Calculated properties

orthorhombic Fe$_4$Ba$_5$S$_{11}$ [Pmn2$_1$, No. 31], (100) facet, terminated by S over Ba and BaS; r2SCAN+rVV10; surface energy per unit area: 0.61 J m⁻²
orthorhombic In$_4$PdSr [Cmcm, No. 63], (112) facet, terminated by In over Pd; DFT (r2SCAN); surface energy per unit area: 0.72 J m⁻²
Si-III, (211) facet, terminated by a half-occupied layer of Si over Si; DFT (r2SCAN); surface energy per unit area: 1.13 J m⁻²; vs experimental value: Si (Fd-3m): surface energy = 1.24 J/m² (single crystal, solid-vapour)
orthorhombic Li$_4$Si$_2$H [Cmmm, No. 65], (021) facet, terminated by a half-occupied layer of Li over Li and Si; DFT (r2SCAN); surface energy per unit area: 0.71 J m⁻²
tetragonal ScGeO [P4/nmm, No. 129], (101) facet, terminated by GeO over Sc; DFT (r2SCAN); surface energy per unit area: 0.87 J m⁻²
tetragonal Pd$_{21}$Ge$_8$ [I4$_1$/a, No. 88], (101) facet, terminated by Pd over Pd$_3$Ge; DFT (r2SCAN); surface energy per unit area: 1.45 J m⁻²
orthorhombic Cu$_5$Mg$_{13}$Y$_5$ [Cmcm, No. 63], (010) facet, terminated by 2 Mg over 2 Mg and 2 Mg; DFT (r2SCAN); surface energy per unit area: 0.92 J m⁻²
triclinic C$_6$H$_8$Ag$_2$N$_4$O$_6$S [P$\bar{1}$, No. 2], (1$\bar{1}$1) facet, terminated by Ag (out of AgC$_2$HSO) over HN (out of HNO), O, CN, O (out of HNO), C$_2$HSO (out of AgC$_2$HSO) and 2 H; r2SCAN+rVV10; surface energy per unit area: 0.37 J m⁻²
orthorhombic LiO$_2$, (001) facet, terminated by a half-occupied layer of LiO$_2$ over LiO$_2$; DFT (r2SCAN); surface energy per unit area: 0.36 J m⁻²
monoclinic MnTe$_2$S$_6$ [C2/m, No. 12], (10$\bar{1}$) facet, terminated by a half-occupied layer of S over a half-occupied layer of Te, a half-occupied layer of S, a half-occupied layer of Mn, a half-occupied layer of S, a half-occupied layer of Te, a half-occupied layer of S and S; r2SCAN+rVV10; surface energy per unit area: 0.24 J m⁻²
H-LaBO$_3$, (10$\bar{1}$) facet, terminated by 2 O over B; DFT (r2SCAN); surface energy per unit area: 0.79 J m⁻²
SrCaSiO4 [P21/m], (001) surface, ending in Sr over O; DFT (r2SCAN); surface energy per unit area: 0.86 J m⁻²
tetragonal GaBiSr$_2$O$_6$ [I4/m, No. 87], (110) facet, terminated by a half-occupied layer of Sr$_2$O$_2$ over O; DFT (r2SCAN); surface energy per unit area: 1.28 J m⁻²
Sc4SeS2 [R-3m], (10-17) surface, ending in Sc over S; DFT (r2SCAN); surface energy per unit area: 0.72 J m⁻²
trigonal CdMg$_2$O$_3$ [P$\bar{3}$m1, No. 164], (10$\bar{1}$1) facet, terminated by a half-occupied layer of Cd over O; DFT (r2SCAN); surface energy per unit area: 1.35 J m⁻²
tetragonal Cd$_8$Sr$_3$Ge$_4$ [I4/mmm, No. 139], (116) facet, terminated by CdGe$_2$ over Sr$_3$Cd$_6$; DFT (r2SCAN); surface energy per unit area: 0.71 J m⁻²
monoclinic IrZnLa$_2$O$_6$ [P2$_1$/c, No. 14], (010) facet, terminated by a half-occupied layer of O over a half-occupied layer of O, La, O, ZnIr, O, La, 2 O, 2 O and La; DFT (r2SCAN); surface energy per unit area: 1.36 J m⁻²
cubic InPd [Pm$\bar{3}$m, No. 221], (100) facet, terminated by a half-occupied layer of In over Pd; DFT (r2SCAN); surface energy per unit area: 1.25 J m⁻²
monoclinic PdMnO$_4$ [C2/m, No. 12], (100) facet, terminated by 2 O over MnPd; r2SCAN+U+rVV10; surface energy per unit area: 0.21 J m⁻²
alpha-Ga2O3 [R-3c], (10-11) surface, ending in O over Ga; DFT (r2SCAN); surface energy per unit area: 1.65 J m⁻²
monoclinic C$_4$H$_{16}$I$_4$N$_2$O$_2$Pb [P2$_1$/c, No. 14], (100) facet, terminated by OH over H, H and H; r2SCAN+rVV10; surface energy per unit area: 0.16 J m⁻²
monoclinic Sr$_2$PtO$_8$H$_8$ [P2$_1$/c, No. 14], (010) facet, terminated by H over O; DFT (r2SCAN); surface energy per unit area: 0.42 J m⁻²
cubic SnNi$_4$Sc [F$\bar{4}$3m, No. 216], (110) facet, terminated by a half-occupied layer of Ni over ScNi$_2$Sn; DFT (r2SCAN); surface energy per unit area: 1.77 J m⁻²
3R-AlCuO$_2$, (01$\bar{1}$8) facet, terminated by O over CuAl; DFT (r2SCAN); surface energy per unit area: 1.77 J m⁻²
ZrTi4N [C2/c], (001) surface, ending in half a plane of Zr over Ti; DFT (r2SCAN); surface energy per unit area: 2.35 J m⁻²
tetragonal In$_3$Rh$_4$Sc [I4/mmm, No. 139], (101) facet, terminated by a half-occupied layer of In over Rh, In, Rh and Sc; DFT (r2SCAN); surface energy per unit area: 1.73 J m⁻²
cubic In$_2$RhLi [Fm$\bar{3}$m, No. 225], (111) facet, terminated by a half-occupied layer of Li over In; DFT (r2SCAN); surface energy per unit area: 0.91 J m⁻²
monoclinic FeSeO$_3$F [P2$_1$/c, No. 14], (001) facet, terminated by O over Se; r2SCAN+U; surface energy per unit area: 0.44 J m⁻²
hcp Al, (10$\bar{1}$1) facet, terminated by Al over Al; DFT (r2SCAN); surface energy per unit area: 0.94 J m⁻²; vs experimental value: Al (Fm-3m): mean surface energy = 1.14 J/m² (in ultra high vacuum or helium)
hexagonal Na$_2$O$_2$ [P$\bar{6}$2m, No. 189], (10$\bar{1}$0) facet, terminated by Na over 2 O, Na and Na$_2$O$_2$; DFT (r2SCAN); surface energy per unit area: 0.89 J m⁻²
cubic Pd$_3$YS$_4$ [Pm$\bar{3}$n, No. 223], (110) facet, terminated by a half-occupied layer of PdS$_2$ over Pd; DFT (r2SCAN); surface energy per unit area: 0.92 J m⁻²
trigonal PtB [P$\bar{3}$m1, No. 164], (0001) facet, terminated by Pt over B; DFT (r2SCAN); surface energy per unit area: 2.31 J m⁻²